GaAl4P3As2 in R3m; MN12-SX; calculated energy gap: 1.79 eV
Ga3PAs2 in I-4m2, tetragonal, +1.2% biaxial strain in the (001) plane; PBE0; calculated energy gap: 2.12 eV